{"compound": "KScBi2O6", "space_group": "R3", "system": "R3 configuration, 100% heteroatomic pairs", "method": "HSE06", "lattice parameter along the a axis [Å]": 5.682, "unit cell dimension c [Å]": 16.07, "density ρ [g/cm3]": 6.632, "mean nearest-neighbor separation [Å]": 2.170}
{"compound": "silica", "space_group": "Ia-3d", "system": "(111) in-plane biaxial strain of +0.75%", "observed": "unstrained SiO2 (amorphous, fused quartz): density 2200 kg/m³ (298 K)", "method": "PBEsol", "lattice parameter along the a axis [Å]": 13.61, "density ρ [g/cm3]": 1.900, "mean nearest-neighbor separation [Å]": 1.619, "d_min(O–first shell) [Å]": 1.618, "distance from oxygen to the furthest atom in its first coordination sphere [Å]": 1.624, "lattice strain perpendicular to the (111) planes [%]": -0.769}